Calculated properties

With PET-MAD-S 1.6 (machine-learned potential), we obtain for hexagonal FrInTe$_2$ (P6$_3$/mmc) (at the lattice parameters of FrLuTe$_2$) a lowest optical phonon at the zone centre (negative if imaginary) of 23.29 cm⁻¹. With SOGGA, we obtain for tetragonal WZnAl$_2$ (I-4m2) ((001) plane strained biaxially by +1%) a lowest optical phonon at the zone centre (negative if imaginary) of 142.0 cm⁻¹. Calculations on trigonal Ca$_3$Cd$_2$Cu$_2$As$_4$ (P-3m1) (under biaxial strain of -2.25% in the (11-20) plane, other dimensions fixed) with PBEsol yield a lowest optical phonon at the zone centre (negative if imaginary) of 51.74 cm⁻¹. With r2SCAN, we obtain for Z phase (TaCrN) a lowest optical phonon at the zone centre (negative if imaginary) of 111.2 cm⁻¹.